DFT results

Calculations on Sr2CaTaO6 (space group #14) with r²SCAN+SOC yield an average DOS within approximately ±0.4 eV of the Fermi level of 0.992 states/eV per atom.